DFT results

Crystal  System  Functional  Remark  Result
amorphous InGaZnO4 of low density (4.75 g/cm³)  In atom (bonded to 5 O; to 4 O without the defect; 3.20 Å from the defect) at interstitial H (charge -1; as a hydroxyl; nearest metals Zn at 2.6 Å, In at 2.7 Å, Ga at 2.7 Å, Zn at 2.8 Å and Ga at 2.9 Å)  DFT-r2SCAN  such values missed their lab check, which had only other elements; a learned potential made the glass; metals trap two of the electrons, and in HSE06 such forms are almost never as stable as charge +1; includes a lasting rearrangement of the glass  ¹¹⁵In C_Q -151 MHz; ηQ 0.50
amorphous In2O3  In atom (bonded to 6 O at 2.11 to 2.31 Å), defect-free, quenched sample 4  r2SCAN with semicore states  such values missed their lab check, which had only other elements; a learned potential made the glass  ¹¹⁵In C_Q 152 MHz